Relaxed structures from a DFT study of Ta on Ge's site in Ge4SeS3 (P-1)

They can include metastable forms and reference structures, such as a clean host or a free molecule. Learned potentials proposed many of the starting structures, and made any amorphous part.

A periodic cell (Ge31S24Se8Ta, charge +3), relaxed in r2SCAN+rVV10 with forces of up to 0.13 eV/Å left:
64
Lattice="2.3529 -11.3034 -0.0003 -11.5463 -0.0593 -0.0006 -3.515 2.8268 -10.6645" pbc="T T T"
Ge -1.331 -7.514 -9.908
Ge -10.226 -4.426 -9.554
Ge -6.904 -7.367 -9.366
S -12.689 -4.984 -9.396
Ge -7.947 -1.74 -9.429
Ge -5.729 0.942 -9.371
Ge -4.536 -4.611 -9.251
Ge -2.234 -1.752 -9.331
Ge -11.503 1.057 -9.297
S -3.569 -7.937 -9.212
S -9.297 -7.797 -9.053
S -10.344 -2.086 -9.149
S -4.562 -2.236 -8.959
S -8.086 0.632 -9.042
S -13.885 0.59 -8.943
S -6.93 -4.956 -8.846
Se -0.772 -7.562 -7.092
Ta -1.142 -4.976 -7.148
S -10.193 -4.872 -7.036
S -10.953 0.645 -6.956
S -5.197 0.633 -6.96
Se -6.343 -7.779 -6.908
S -3.554 -5.179 -6.926
Se -1.527 -2.453 -6.857
Se -7.497 -2.104 -6.88
Ge -3.792 -7.6 -6.78
Ge -9.792 -7.31 -6.776
Ge -10.641 -1.738 -6.731
Ge -4.989 -1.768 -6.57
Ge -8.572 1.011 -6.645
Ge -2.893 1.036 -6.599
Ge -7.471 -4.547 -6.496
Ge -9.867 -9.554 -3.955
Ge -4.125 -9.53 -4.001
Ge -5.323 -3.898 -3.963
Ge -8.836 -1.135 -3.983
Ge -7.704 -6.804 -3.928
Ge -1.948 -6.71 -3.886
Ge -11.126 -3.851 -3.883
Ge -3.103 -1.098 -3.939
S -7.509 -9.207 -3.658
S -1.754 -9.114 -3.694
Se -10.968 -6.389 -3.733
Se -5.189 -6.406 -3.72
S -8.747 -3.54 -3.659
Se -12.13 -0.779 -3.71
Se -6.327 -0.753 -3.73
S -2.972 -3.488 -3.638
S -4.594 -9.198 -1.609
S 1.128 -9.151 -1.574
S -8.1 -6.347 -1.567
S -5.811 -3.542 -1.623
S -9.219 -0.722 -1.59
S -3.485 -0.66 -1.603
S -2.333 -6.309 -1.523
S -0.043 -3.457 -1.506
Ge -6.968 -9.604 -1.334
Ge -1.294 -9.549 -1.328
Ge -10.501 -6.761 -1.279
Ge -4.697 -6.801 -1.261
Ge -8.192 -3.916 -1.299
Ge -2.475 -3.862 -1.274
Ge -11.553 -1.124 -1.289
Ge -5.853 -1.117 -1.233

A periodic cell (Ge31S24Se8Ta, charge +1, atomic moments summing to 1.3 μB), relaxed in r2SCAN+rVV10 with forces of up to 0.13 eV/Å left:
64
Lattice="2.3529 -11.3034 -0.0003 -11.5463 -0.0593 -0.0006 -3.515 2.8268 -10.6645" pbc="T T T"
Ge -1.2 -7.425 -9.632
Ge -10.28 -4.563 -9.551
Ge -6.881 -7.4 -9.389
Ge -8.007 -1.769 -9.422
Ge -5.72 0.989 -9.377
Ge -2.223 -1.823 -9.287
Ge -11.483 0.973 -9.315
S -12.675 -5.024 -9.221
Ge -4.549 -4.662 -9.244
S -9.248 -7.888 -9.086
S -3.506 -7.892 -9.132
S -10.382 -2.186 -9.114
S -8.097 0.638 -9.065
S -4.59 -2.259 -9.015
S -13.869 0.548 -8.979
S -6.968 -4.986 -8.932
S -10.092 -5.031 -7.096
Se -0.636 -7.642 -7.04
S -10.942 0.586 -6.978
S -5.204 0.604 -6.993
Se -6.371 -7.811 -6.924
S -3.787 -5.136 -6.936
Ta -1.322 -5.008 -6.869
Se -7.534 -2.126 -6.899
Ge -9.67 -7.413 -6.764
Se -1.619 -2.401 -6.826
Ge -3.842 -7.506 -6.728
Ge -10.724 -1.82 -6.708
Ge -5.006 -1.805 -6.651
Ge -8.573 0.98 -6.678
Ge -7.591 -4.612 -6.59
Ge -2.887 1.008 -6.637
Ge -9.882 -9.533 -3.96
Ge -4.161 -9.463 -4.001
Ge -1.836 -6.627 -3.99
Ge -5.342 -3.84 -3.954
Ge -8.848 -1.108 -3.974
Ge -3.099 -1.046 -3.958
Ge -7.676 -6.774 -3.934
Ge -11.105 -3.865 -3.946
S -1.778 -9.02 -3.753
Se -10.877 -6.397 -3.726
Se -5.159 -6.365 -3.732
S -8.731 -3.514 -3.663
Se -12.125 -0.763 -3.729
Se -6.338 -0.697 -3.739
S -7.517 -9.178 -3.648
S -2.983 -3.433 -3.641
S -4.587 -9.159 -1.605
S 1.138 -9.13 -1.587
S -8.06 -6.34 -1.55
S -2.293 -6.263 -1.647
S -5.807 -3.495 -1.59
S -0.028 -3.476 -1.565
S -9.223 -0.701 -1.588
S -3.495 -0.587 -1.607
Ge -1.278 -9.464 -1.355
Ge -6.97 -9.583 -1.307
Ge -4.659 -6.74 -1.264
Ge -8.189 -3.903 -1.29
Ge -2.427 -3.847 -1.302
Ge -11.59 -1.123 -1.268
Ge -10.455 -6.764 -1.239
Ge -5.86 -1.061 -1.249

A periodic cell (Ge31S24Se8Ta, charge -1, atomic moments summing to 1.2 μB), relaxed in r2SCAN+rVV10 with forces of up to 0.11 eV/Å left:
64
Lattice="2.3529 -11.3034 -0.0003 -11.5463 -0.0593 -0.0006 -3.515 2.8268 -10.6645" pbc="T T T"
Ge -6.801 -7.449 -9.43
Ge -8.004 -1.816 -9.412
Ge -11.439 0.991 -9.376
Ge -5.652 1.064 -9.367
Ge -1.1 -7.181 -9.255
Ge -13.688 -1.889 -9.309
Ge -10.467 -4.654 -9.175
Ge -4.411 -4.68 -9.24
S -9.181 -7.888 -9.104
S -6.826 -5.033 -9.068
S -4.542 -2.243 -9.08
S -13.814 0.564 -9.075
S -8.048 0.617 -9.087
S -3.435 -7.821 -9.026
S -10.38 -2.223 -9.022
S -12.735 -4.94 -8.357
S -9.651 -5.09 -6.955
S -10.882 0.626 -7.021
S -5.124 0.632 -7.024
Se -6.344 -7.848 -6.939
Se -0.519 -7.807 -6.896
Se -7.469 -2.185 -6.934
S -4.102 -5.032 -6.815
Se -1.703 -1.966 -6.777
Ge -9.539 -7.5 -6.73
Ge -7.298 -4.714 -6.674
Ge -10.736 -1.761 -6.654
Ge -4.969 -1.768 -6.74
Ge -8.522 0.955 -6.709
Ge -2.738 0.984 -6.692
Ge -3.837 -7.429 -6.624
Ta -1.929 -4.364 -5.874
Ge -11.429 -4.138 -4.152
Ge -1.772 -6.379 -4.148
Ge -9.915 -9.532 -3.975
Ge -4.036 -9.507 -4.003
Ge -7.709 -6.798 -3.965
Ge -5.561 -3.847 -4.009
Ge -8.892 -1.197 -3.98
Ge -3.202 -0.876 -3.982
Se -5.217 -6.375 -3.751
S -3.128 -3.379 -3.846
Se -12.177 -0.746 -3.758
S -7.53 -9.197 -3.696
S -1.706 -9.173 -3.709
Se -10.854 -6.513 -3.747
S -8.772 -3.557 -3.713
Se -6.367 -0.748 -3.743
S -2.325 -6.202 -1.813
S -0.164 -3.532 -1.816
S -4.584 -9.178 -1.637
S 1.166 -9.162 -1.588
S -8.084 -6.361 -1.581
S -5.848 -3.547 -1.618
S -9.269 -0.722 -1.616
S -3.488 -0.687 -1.586
Ge -2.523 -3.834 -1.454
Ge -1.259 -9.521 -1.388
Ge -8.281 -3.915 -1.395
Ge -7.002 -9.584 -1.341
Ge -4.666 -6.762 -1.311
Ge -11.655 -1.162 -1.316
Ge -5.871 -1.123 -1.258
Ge -10.45 -6.804 -1.245

A periodic cell (Ge31S24Se8Ta, charge -3), relaxed in r2SCAN+rVV10 with forces of up to 0.10 eV/Å left:
64
Lattice="2.3529 -11.3034 -0.0003 -11.5463 -0.0593 -0.0006 -3.515 2.8268 -10.6645" pbc="T T T"
Ge -1.152 -7.442 -9.767
Ge -6.859 -7.444 -9.389
Ge -10.219 -4.681 -9.39
Ge -8.057 -1.743 -9.376
Ge -2.241 -1.85 -9.293
Ge -11.514 0.913 -9.334
Ge -5.768 1.111 -9.339
S -9.252 -7.945 -9.156
Ge -4.484 -4.618 -9.209
S -3.48 -7.79 -9.107
S -12.576 -5.147 -9.05
S -6.877 -4.977 -9.036
S -10.402 -2.297 -8.991
S -4.625 -2.197 -8.996
S -8.152 0.685 -9.014
S -13.875 0.529 -8.942
Se -0.529 -7.703 -7.248
S -9.644 -5.149 -7.04
S -11.033 0.541 -6.985
S -5.218 0.677 -6.972
Se -6.622 -7.768 -6.916
Se -7.534 -2.132 -6.885
Ge -9.405 -7.576 -6.765
S -4.071 -4.976 -6.84
Se -1.755 -2.508 -6.832
Ge -7.309 -4.671 -6.66
Ge -3.593 -7.286 -6.619
Ta -1.637 -5.429 -6.649
Ge -10.877 -1.933 -6.567
Ge -5.028 -1.729 -6.624
Ge -8.708 1.054 -6.635
Ge -2.881 1.087 -6.589
Ge -11.683 -4.306 -4.839
Ge -1.608 -6.487 -4.28
Ge -9.962 -9.538 -3.971
Ge -4.189 -9.389 -4.015
Ge -7.668 -6.723 -3.917
Ge -5.42 -3.709 -3.858
Ge -8.879 -1.307 -3.942
Ge -3.14 -0.992 -3.927
S -1.814 -8.974 -3.799
S -7.574 -9.169 -3.682
Se -10.772 -6.458 -3.749
Se -5.159 -6.277 -3.74
Se -12.153 -0.768 -3.727
Se -6.381 -0.632 -3.729
S -8.545 -3.591 -3.646
S -3.068 -3.305 -3.51
S -2.262 -6.21 -1.764
S -4.593 -9.128 -1.604
S 1.104 -9.075 -1.58
S -0.057 -3.503 -1.586
S -9.282 -0.737 -1.576
S -3.538 -0.475 -1.573
S -8.034 -6.344 -1.548
S -5.795 -3.432 -1.475
Ge -1.318 -9.348 -1.397
Ge -8.217 -3.874 -1.358
Ge -7.02 -9.611 -1.348
Ge -4.582 -6.686 -1.303
Ge -10.449 -6.667 -1.246
Ge -2.354 -3.839 -1.206
Ge -0.119 -1.192 -1.245
Ge -5.892 -0.994 -1.249

A periodic cell (Ge31S24Se8Ta, charge -3, atomic moments summing to 1.2 μB), relaxed in r2SCAN+rVV10 with forces of up to 0.11 eV/Å left:
64
Lattice="2.3529 -11.3034 -0.0003 -11.5463 -0.0593 -0.0006 -3.515 2.8268 -10.6645" pbc="T T T"
Ge -12.674 -7.45 -9.729
Ge -6.834 -7.446 -9.395
Ge -8.067 -1.746 -9.377
Ge -10.182 -4.695 -9.345
Ge -4.512 -4.589 -9.28
Ge -2.284 -1.787 -9.331
Ge -11.508 0.952 -9.332
Ge -5.763 1.116 -9.34
S -9.242 -7.913 -9.144
S -3.475 -7.779 -9.098
S -6.881 -4.984 -9.054
S -12.567 -5.104 -9.04
S -10.404 -2.305 -9.004
S -4.656 -2.168 -9.004
S -13.882 0.58 -8.957
S -8.148 0.684 -9.019
Se -0.496 -7.678 -7.185
S -9.619 -5.148 -6.996
S -11.042 0.571 -6.99
S -5.222 0.681 -6.972
Se -6.599 -7.767 -6.916
S -4.114 -5 -6.902
Se -1.786 -2.462 -6.859
Se -7.541 -2.133 -6.886
Ge -9.369 -7.58 -6.74
Ge -3.635 -7.328 -6.656
Ta -1.699 -5.424 -6.681
Ge -7.288 -4.673 -6.657
Ge -10.905 -1.928 -6.577
Ge -5.037 -1.727 -6.628
Ge -8.711 1.047 -6.643
Ge -2.885 1.095 -6.594
Ge -11.648 -4.273 -4.99
Ge -1.761 -6.528 -4.187
Ge -9.957 -9.549 -3.97
Ge -4.188 -9.425 -4.002
Ge -8.857 -1.302 -3.954
Ge -7.697 -6.715 -3.925
Ge -5.376 -3.732 -3.858
Ge -3.085 -1.046 -3.939
S -1.818 -9.032 -3.803
Se -10.859 -6.485 -3.83
S -7.577 -9.158 -3.676
Se -5.17 -6.288 -3.728
Se -12.116 -0.782 -3.723
Se -6.36 -0.652 -3.724
S -8.536 -3.587 -3.649
S -2.995 -3.368 -3.494
S -4.608 -9.129 -1.594
S 1.107 -9.08 -1.576
S -8.07 -6.339 -1.565
S -2.288 -6.212 -1.643
S -9.258 -0.734 -1.58
S -3.506 -0.504 -1.58
S -0.017 -3.502 -1.494
S -5.764 -3.448 -1.476
Ge -1.31 -9.383 -1.403
Ge -8.207 -3.864 -1.365
Ge -7.019 -9.613 -1.342
Ge -10.474 -6.661 -1.319
Ge -4.624 -6.687 -1.267
Ge -2.333 -3.827 -1.151
Ge -0.091 -1.182 -1.23
Ge -5.855 -1.02 -1.241

A periodic cell (Ge31S24Se8Ta, charge -2, atomic moments summing to 0.6 μB), relaxed in r2SCAN+rVV10 with forces of up to 0.27 eV/Å left:
64
Lattice="2.3529 -11.3034 -0.0003 -11.5463 -0.0593 -0.0006 -3.515 2.8268 -10.6645" pbc="T T T"
Ge -6.799 -7.451 -9.426
Ge -7.969 -1.837 -9.42
Ge -11.43 0.991 -9.373
Ge -5.628 1.044 -9.37
Ge -13.646 -1.896 -9.313
Ge -1.108 -7.142 -9.246
Ge -4.378 -4.687 -9.245
Ge -10.478 -4.648 -9.164
S -9.181 -7.889 -9.094
S -6.818 -5.037 -9.085
S -4.499 -2.263 -9.051
S -13.802 0.567 -9.085
S -8.024 0.599 -9.089
S -3.433 -7.826 -9.038
S -10.364 -2.223 -9.01
S -12.762 -4.903 -8.341
S -9.633 -5.088 -6.961
S -10.858 0.623 -7.019
S -5.097 0.61 -7.021
Se -6.33 -7.858 -6.936
Se -0.524 -7.813 -6.907
Se -7.449 -2.196 -6.937
S -4.124 -5.071 -6.823
Se -1.676 -1.932 -6.77
Ge -9.549 -7.491 -6.719
Ge -7.271 -4.728 -6.692
Ge -4.939 -1.793 -6.709
Ge -8.504 0.946 -6.715
Ge -2.718 0.978 -6.695
Ge -3.816 -7.453 -6.631
Ge -10.701 -1.77 -6.649
Ta -1.993 -4.297 -5.843
Ge -1.733 -6.276 -4.225
Ge -11.514 -4.175 -4.244
Ge -9.932 -9.537 -3.953
Ge -4.023 -9.501 -3.991
Ge -5.587 -3.828 -3.99
Ge -8.911 -1.203 -3.959
Ge -3.238 -0.88 -3.983
Ge -7.708 -6.797 -3.943
S -3.173 -3.347 -3.882
S -7.539 -9.198 -3.674
S -1.708 -9.203 -3.697
Se -10.864 -6.494 -3.727
Se -5.227 -6.37 -3.732
S -8.772 -3.54 -3.692
Se -12.198 -0.741 -3.738
Se -6.378 -0.749 -3.732
S -2.334 -6.181 -1.818
S -0.204 -3.523 -1.799
S -4.584 -9.176 -1.621
S 1.146 -9.147 -1.576
S -8.109 -6.35 -1.565
S -5.854 -3.546 -1.6
S -9.28 -0.72 -1.597
S -3.508 -0.688 -1.576
Ge -1.283 -9.521 -1.391
Ge -8.298 -3.899 -1.391
Ge -2.531 -3.837 -1.414
Ge -7.005 -9.583 -1.324
Ge -4.646 -6.751 -1.296
Ge -0.132 -1.125 -1.294
Ge 1.061 -6.723 -1.219
Ge -5.881 -1.122 -1.248

A periodic cell (Ge31S24Se8Ta, atomic moments summing to 1.8 μB), relaxed in r2SCAN+rVV10 with forces of up to 0.26 eV/Å left:
64
Lattice="2.3529 -11.3034 -0.0003 -11.5463 -0.0593 -0.0006 -3.515 2.8268 -10.6645" pbc="T T T"
Ge -6.793 -7.447 -9.421
Ge -8.003 -1.815 -9.415
Ge -11.425 0.979 -9.361
Ge -5.664 1.07 -9.36
Ge -1.089 -7.2 -9.257
Ge -13.675 -1.891 -9.311
Ge -10.45 -4.666 -9.175
Ge -4.4 -4.664 -9.23
S -9.178 -7.894 -9.101
S -6.819 -5.032 -9.055
S -4.527 -2.237 -9.083
S -13.802 0.554 -9.068
S -8.058 0.62 -9.092
S -3.439 -7.806 -9.019
S -10.382 -2.226 -9.024
S -12.717 -4.967 -8.362
S -10.892 0.62 -7.004
S -5.134 0.632 -7.027
Se -6.349 -7.829 -6.929
Se -0.514 -7.83 -6.897
S -9.651 -5.089 -6.946
Se -7.473 -2.165 -6.94
S -4.09 -5.033 -6.808
Se -1.699 -1.992 -6.779
Ge -9.538 -7.504 -6.733
Ge -7.301 -4.694 -6.68
Ge -10.729 -1.766 -6.673
Ge -4.972 -1.765 -6.747
Ge -8.525 0.965 -6.724
Ge -2.75 0.97 -6.701
Ge -3.848 -7.437 -6.647
Ta -1.876 -4.421 -5.877
Ge -1.81 -6.623 -4.067
Ge -11.21 -4.053 -4.081
Ge -5.478 -3.89 -4.064
Ge -3.128 -0.963 -4.06
Ge -9.898 -9.544 -3.992
Ge -4.189 -9.478 -4.007
Ge -7.697 -6.806 -3.977
Ge -8.94 -1.093 -4.008
S -1.811 -9.032 -3.763
S -8.872 -3.519 -3.771
S -3.042 -3.446 -3.842
Se -6.4 -0.721 -3.79
S -7.531 -9.196 -3.676
Se -10.881 -6.495 -3.697
Se -5.205 -6.397 -3.736
Se -12.148 -0.761 -3.742
S -0.119 -3.517 -1.759
S -2.336 -6.246 -1.745
S -5.882 -3.514 -1.69
S -3.532 -0.614 -1.678
S -4.609 -9.17 -1.619
S 1.141 -9.161 -1.613
S -8.091 -6.344 -1.594
S -9.274 -0.719 -1.62
Ge -1.269 -9.481 -1.376
Ge -8.286 -3.92 -1.376
Ge -2.478 -3.867 -1.43
Ge -7.016 -9.59 -1.3
Ge -4.696 -6.754 -1.265
Ge -11.654 -1.141 -1.276
Ge -5.906 -1.083 -1.31
Ge -10.451 -6.806 -1.209

A periodic cell (Ge31S24Se8Ta, charge +2, atomic moments summing to 0.7 μB), relaxed in r2SCAN+rVV10:
64
Lattice="2.3529 -11.3034 -0.0003 -11.5463 -0.0593 -0.0006 -3.515 2.8268 -10.6645" pbc="T T T"
Ge -1.3 -7.463 -9.862
Ge -10.256 -4.499 -9.498
Ge -6.866 -7.39 -9.372
S -12.721 -4.964 -9.36
Ge -7.965 -1.761 -9.425
Ge -5.722 0.962 -9.373
Ge -2.214 -1.75 -9.309
Ge -11.481 1.027 -9.3
S -3.54 -7.921 -9.182
Ge -4.533 -4.616 -9.236
S -9.236 -7.843 -9.065
S -10.348 -2.144 -9.12
S -8.09 0.629 -9.059
S -4.567 -2.226 -8.986
S -13.874 0.6 -8.965
S -6.946 -4.968 -8.889
Se -0.664 -7.571 -7.12
S -10.153 -4.988 -7.051
Ta -1.199 -4.933 -7.088
S -10.934 0.627 -6.961
S -5.206 0.636 -6.975
Se -6.323 -7.792 -6.914
S -3.642 -5.155 -6.945
Se -7.503 -2.108 -6.89
Ge -3.783 -7.549 -6.756
Ge -9.709 -7.394 -6.753
Se -1.559 -2.379 -6.841
Ge -10.674 -1.761 -6.708
Ge -8.557 0.998 -6.666
Ge -7.538 -4.571 -6.559
Ge -4.981 -1.771 -6.612
Ge -2.9 1.088 -6.627
Ge -9.874 -9.561 -3.962
Ge -4.143 -9.524 -4.003
Ge -5.322 -3.885 -3.961
Ge -8.84 -1.126 -3.987
Ge -7.693 -6.796 -3.948
Ge -1.925 -6.702 -3.928
Ge -11.119 -3.874 -3.914
Ge -3.103 -1.09 -3.941
S -7.519 -9.201 -3.659
S -1.767 -9.099 -3.708
Se -10.943 -6.414 -3.749
Se -5.174 -6.401 -3.729
S -8.753 -3.534 -3.668
Se -12.125 -0.786 -3.711
Se -6.329 -0.746 -3.728
S -2.968 -3.479 -3.633
S -4.594 -9.194 -1.61
S 1.13 -9.15 -1.57
S -8.09 -6.349 -1.578
S -2.308 -6.305 -1.565
S -5.811 -3.539 -1.61
S -9.221 -0.717 -1.592
S -3.488 -0.649 -1.595
S -0.03 -3.468 -1.542
Ge -6.968 -9.6 -1.327
Ge -1.293 -9.535 -1.328
Ge -10.489 -6.758 -1.285
Ge -4.677 -6.782 -1.266
Ge -8.192 -3.924 -1.297
Ge -2.452 -3.869 -1.281
Ge -11.561 -1.127 -1.279
Ge -5.856 -1.114 -1.231

A periodic cell (Ge31S24Se8Ta, charge +3), relaxed in r2SCAN+rVV10 with forces of up to 0.13 eV/Å left:
64
Lattice="2.3529 -11.3034 -0.0003 -11.5463 -0.0593 -0.0006 -3.515 2.8268 -10.6645" pbc="T T T"
Ta -12.355 -7.555 -9.724
Ge -6.996 -7.252 -9.698
Ge -2.413 -1.63 -9.587
Ge -4.596 -4.533 -9.532
Ge -8.022 -1.767 -9.407
Ge -11.644 1.101 -9.369
S -3.155 -8.026 -9.26
Ge -10.049 -4.572 -9.326
Ge -5.693 0.81 -9.323
S -9.726 -7.783 -9.167
S -12.462 -5.226 -9.243
S -6.951 -4.936 -9.112
S -10.379 -2.199 -9.09
S -4.695 -2.16 -9.1
S -8.095 0.628 -9.083
S -14.062 0.862 -9.101
Se -6.406 -7.765 -7.196
S -3.917 -5.062 -7.189
Se -0.752 -7.668 -7.067
Se -1.806 -2.08 -7.098
S -11.037 0.699 -7.048
Ge -3.847 -7.434 -6.897
S -9.76 -4.999 -6.949
Se -7.522 -2.172 -6.901
S -5.231 0.618 -6.939
Ge -1.609 -4.621 -6.822
Ge -10.865 -1.711 -6.765
Ge -8.652 1.059 -6.758
Ge -9.763 -7.388 -6.73
Ge -7.356 -4.697 -6.665
Ge -5.013 -1.799 -6.662
Ge -2.9 1.087 -6.669
Ge -8.722 -1.227 -4.164
Ge -5.289 -3.886 -4.006
Ge -3.071 -1.093 -3.964
Ge -4.054 -9.548 -3.858
Ge -7.706 -6.75 -3.916
Ge -11.058 -3.924 -3.889
Ge -9.941 -9.515 -3.762
Ge -1.893 -6.791 -3.789
Se -5.184 -6.415 -3.783
S -8.673 -3.612 -3.669
S -2.908 -3.497 -3.702
Se -6.248 -0.768 -3.725
Se -12.095 -0.721 -3.651
S -7.57 -9.178 -3.571
Se -10.957 -6.424 -3.458
S -1.736 -9.151 -3.32
S -9.127 -0.777 -1.716
S -5.738 -3.577 -1.611
S -3.411 -0.785 -1.562
S -4.751 -9.171 -1.483
S -7.996 -6.361 -1.532
S -2.38 -6.258 -1.511
S -0.03 -3.354 -1.485
Ge -7.027 -9.755 -1.352
S 1.286 -9.258 -1.267
Ge -4.782 -6.659 -1.26
Ge -8.124 -3.926 -1.294
Ge -2.504 -3.806 -1.31
Ge -11.425 -1.072 -1.29
Ge -5.809 -1.188 -1.231
Ge -1.144 -9.771 -0.977
Ge -10.288 -6.825 -0.977

A periodic cell (Ge31S24Se8Ta, charge +1), relaxed in r2SCAN+rVV10 with forces of up to 0.11 eV/Å left:
64
Lattice="2.3529 -11.3034 -0.0003 -11.5463 -0.0593 -0.0006 -3.515 2.8268 -10.6645" pbc="T T T"
Ta -1.139 -7.54 -9.857
Ge -2.481 -1.538 -9.697
Ge -6.825 -7.412 -9.442
Ge -10.253 -4.64 -9.395
Ge -4.551 -4.578 -9.419
Ge -8.069 -1.801 -9.407
Ge -5.779 0.947 -9.384
Ge -11.55 1.073 -9.364
S -12.61 -5.148 -9.256
S -14.036 1.102 -9.197
S -3.37 -7.99 -9.15
S -9.192 -7.84 -9.078
S -6.905 -5.011 -9.069
S -10.418 -2.235 -9.088
S -4.724 -2.17 -9.123
S -8.18 0.598 -9.069
Se -0.622 -7.61 -7.205
S -3.96 -5.008 -7.076
Se -1.84 -2.016 -7.137
S -9.741 -5.027 -7.005
S -11.029 0.636 -7.001
S -5.23 0.654 -7.001
Se -6.326 -7.826 -6.944
Ge -1.618 -4.553 -6.864
Se -7.528 -2.178 -6.915
Ge -3.799 -7.399 -6.758
Ge -10.903 -1.773 -6.76
Ge -2.889 1.173 -6.761
Ge -9.673 -7.403 -6.713
Ge -7.368 -4.698 -6.687
Ge -5.005 -1.744 -6.703
Ge -8.638 0.953 -6.713
Ge -8.751 -1.233 -4.09
Ge -5.296 -3.896 -3.965
Ge -4.114 -9.535 -3.88
Ge -7.662 -6.839 -3.877
Ge -11.055 -3.949 -3.857
Ge -3.066 -1.085 -3.942
Ge -9.852 -9.546 -3.776
Ge -1.874 -6.739 -3.84
Se -5.149 -6.427 -3.715
S -8.678 -3.63 -3.665
S -2.919 -3.485 -3.656
Se -6.262 -0.769 -3.743
Se -12.078 -0.735 -3.599
S -7.508 -9.238 -3.459
S -1.729 -9.138 -3.547
Se -10.926 -6.441 -3.49
S -9.098 -0.849 -1.68
S -5.765 -3.557 -1.59
S -3.464 -0.702 -1.569
S -4.639 -9.246 -1.49
S -7.977 -6.371 -1.513
S -2.33 -6.294 -1.514
S -0.048 -3.345 -1.444
S 1.244 -9.22 -1.289
Ge -8.146 -3.937 -1.29
Ge -2.487 -3.845 -1.264
Ge -7.015 -9.85 -1.162
Ge -1.245 -9.628 -1.18
Ge -4.707 -6.792 -1.192
Ge -5.85 -1.151 -1.231
Ge -11.44 -0.987 -1.19
Ge -10.276 -6.783 -0.945

A periodic cell (Ge31S24Se8Ta, charge +1, atomic moments summing to 1.3 μB), relaxed in r2SCAN+rVV10 with forces of up to 0.14 eV/Å left:
64
Lattice="2.3529 -11.3034 -0.0003 -11.5463 -0.0593 -0.0006 -3.515 2.8268 -10.6645" pbc="T T T"
Ta -12.665 -7.608 -9.901
Ge -2.465 -1.545 -9.668
Ge -6.763 -7.449 -9.385
Ge -10.215 -4.658 -9.377
Ge -4.526 -4.599 -9.389
Ge -8.051 -1.798 -9.41
Ge -5.755 0.973 -9.352
S -12.597 -5.138 -9.273
Ge -11.514 1.084 -9.343
S -14.012 1.107 -9.193
S -3.431 -7.952 -9.136
S -6.876 -5.036 -9.054
S -10.397 -2.248 -9.099
S -4.712 -2.181 -9.111
S -8.152 0.603 -9.063
S -9.107 -7.85 -9.03
Se -0.618 -7.606 -7.225
Se -1.834 -2.012 -7.15
S -3.928 -5.04 -7.059
S -9.731 -5.039 -7
S -11.006 0.625 -6.993
S -5.22 0.655 -6.992
Se -6.283 -7.839 -6.898
Ge -1.596 -4.566 -6.883
Se -7.516 -2.185 -6.92
Ge -10.894 -1.78 -6.771
Ge -2.871 1.197 -6.769
Ge -3.747 -7.455 -6.74
Ge -9.677 -7.421 -6.691
Ge -7.355 -4.706 -6.682
Ge -4.997 -1.745 -6.699
Ge -8.613 0.941 -6.707
Ge -8.773 -1.243 -4.112
Ge -5.317 -3.888 -3.973
Ge -4.138 -9.519 -3.897
Ge -7.673 -6.825 -3.88
Ge -1.89 -6.724 -3.851
Ge -11.063 -3.964 -3.896
Ge -3.116 -1.069 -3.945
Ge -9.882 -9.516 -3.746
Se -5.161 -6.413 -3.706
S -8.69 -3.635 -3.669
S -2.946 -3.468 -3.667
Se -6.294 -0.758 -3.736
Se -12.122 -0.728 -3.67
S -7.525 -9.225 -3.458
S -1.768 -9.117 -3.538
Se -10.937 -6.444 -3.483
S -9.139 -0.836 -1.701
S -5.771 -3.551 -1.59
S -3.489 -0.691 -1.566
S -4.676 -9.229 -1.499
S -7.981 -6.368 -1.515
S -2.344 -6.272 -1.521
S -0.069 -3.354 -1.479
S 1.205 -9.23 -1.287
Ge -8.149 -3.937 -1.286
Ge -2.517 -3.835 -1.279
Ge -11.477 -1.059 -1.302
Ge -6.987 -9.815 -1.177
Ge -4.722 -6.762 -1.19
Ge -5.864 -1.147 -1.225
Ge -1.282 -9.615 -1.143
Ge -10.273 -6.798 -0.931

A periodic cell (Ge31S24Se8Ta, charge -1), relaxed in r2SCAN+rVV10 with forces of up to 0.16 eV/Å left:
64
Lattice="2.3529 -11.3034 -0.0003 -11.5463 -0.0593 -0.0006 -3.515 2.8268 -10.6645" pbc="T T T"
Ta -1.523 -7.076 -10.091
Ge -5.688 0.931 -9.471
Ge -6.837 -7.47 -9.415
Ge -4.503 -4.654 -9.366
Ge -10.258 -4.62 -9.421
Ge -13.705 -1.895 -9.391
Ge -7.994 -1.834 -9.418
Ge -11.38 0.932 -9.35
S -3.569 -7.974 -9.238
S -12.655 -4.889 -9.181
S -9.162 -7.915 -9.106
S -10.36 -2.213 -9.071
S -4.567 -2.237 -9.073
S -13.752 0.51 -9.109
S -8.077 0.558 -9.098
S -6.893 -5.045 -9.046
Se -0.666 -7.711 -7.542
S -9.772 -5.042 -7.054
S -5.122 0.614 -7.097
S -3.918 -5.082 -7.029
S -10.878 0.583 -6.975
Se -6.32 -7.86 -6.923
Se -7.476 -2.194 -6.916
Se -1.718 -2.154 -6.88
Ge -9.785 -7.455 -6.823
Ge -3.787 -7.475 -6.796
Ge -2.77 1.138 -6.847
Ge -7.401 -4.726 -6.681
Ge -1.531 -4.699 -6.725
Ge -10.74 -1.819 -6.696
Ge -4.95 -1.773 -6.716
Ge -8.504 0.922 -6.72
Ge -1.916 -6.708 -3.992
Ge -8.898 -1.093 -3.972
Ge -9.933 -9.495 -3.876
Ge -4.132 -9.499 -3.924
Ge -7.702 -6.844 -3.879
Ge -5.311 -3.891 -3.945
Ge -11.18 -3.808 -3.872
Ge -3.038 -1.049 -3.934
S -1.717 -9.121 -3.764
Se -10.956 -6.376 -3.802
Se -6.368 -0.74 -3.771
Se -5.176 -6.427 -3.714
S -8.767 -3.486 -3.657
S -2.94 -3.47 -3.646
Se -12.119 -0.648 -3.474
S -7.61 -9.208 -3.405
S -4.403 -9.251 -1.56
S -8.144 -6.282 -1.573
S -2.268 -6.325 -1.621
S -5.8 -3.542 -1.6
S -3.572 -0.605 -1.612
S -0.028 -3.519 -1.539
S -9.171 -0.772 -1.528
Ge -1.537 -9.464 -1.365
S 1.024 -8.933 -1.437
Ge 0.966 -6.465 -1.275
Ge -8.199 -3.887 -1.315
Ge -2.342 -3.884 -1.295
Ge -5.898 -1.117 -1.277
Ge -4.609 -6.891 -1.237
Ge -7.343 -9.862 -1.002
Ge -11.439 -0.679 -0.934
